DFT results

orthorhombic lutetium manganite by r2SCAN+U → total magnetic moment per atom 0.80 μ_B/atom
Ca3Ga2Al3 (P63/mmc) by r²SCAN → distance between the nearest gallium and aluminum atoms 2.67 angstrom, distance between the nearest calcium and gallium atoms 3.01 angstrom